Computed values

Zn4B6O13 (I-43m), (111) surface by r²SCAN (remark: may be polar) => surface energy 1.34 J/m²
(110) Pd16Se7 surface (I-43m) by r²SCAN => surface energy 0.80 J/m²
Co3Be4B2 (P-62m), (11-20) surface, no spin by r²SCAN => surface energy 2.42 J/m²
(411) CaMg8Ag4 surface (I4/mmm) by r²SCAN => surface energy 0.92 J/m²
(111) GeMo2O6 surface (P42/mnm) by r2SCAN+rVV10 => surface energy 1.73 J/m²
PbP (I4mm), (213) surface by r²SCAN => surface energy 0.33 J/m²
(0001) LiIn4P3TeS surface (R3m) by r2SCAN+rVV10 (remark: may be polar) => surface energy 0.18 J/m²
(211) Cs3KGe surface (I-43m) by r²SCAN => surface energy 0.11 J/m²
CO2 (P42/mnm), (103) surface by r²SCAN => surface energy 0.06 J/m²
(100) Ta4Co4AlGe3 surface (P-43m), no spin by r²SCAN => surface energy 2.55 J/m²
(0001) Ta5N6 surface (P63/mcm) by r²SCAN => surface energy 2.40 J/m²
TaW2GeSi5 (C2), (100) surface by r²SCAN => surface energy 1.86 J/m²
(10-11) ScIn5O8 surface (R-3m) by r2SCAN+rVV10 => surface energy 0.98 J/m²
Na3Au5S4 (R-3m), (10-11) surface by r²SCAN (remark: may be polar) => surface energy 0.49 J/m²
(10-10) Zr6RuAl2 surface (P-62m) by r²SCAN => surface energy 1.90 J/m²
(01-12) La6BiSe7 surface (R3) by r²SCAN => surface energy 0.64 J/m²
(100) Ba4ZnGaN4 surface (C2/m) by r2SCAN+rVV10 => surface energy 0.68 J/m²
trifluorosulfonium tetrafluoroborate ((SF3)(BF4)) (P21/m), (101) surface by r2SCAN+rVV10 => surface energy 0.16 J/m²
(103) AgAuIn2S4 surface (I-42m) by r2SCAN+rVV10 (remark: perhaps lowered by a distortion) => surface energy 0.39 J/m²
CsTaW2N6 (I41/amd), (102) surface by r²SCAN (remark: perhaps lowered by a distortion) => surface energy 1.44 J/m²
Ti3InO (Pm-3m), (111) surface by r²SCAN => surface energy 1.42 J/m²
Ag2Sn2Te3 (P21/c), (120) surface by r2SCAN+rVV10 (remark: perhaps lowered by a distortion) => surface energy 0.35 J/m²
Cs4Hg3ZnGa4Te12 (C2/c), (111) surface by r²SCAN => surface energy 0.26 J/m²
(001) CsNa8Br surface (P4mm), another cut by r2SCAN+rVV10 (remark: perhaps lowered by a distortion) => surface energy 0.24 J/m²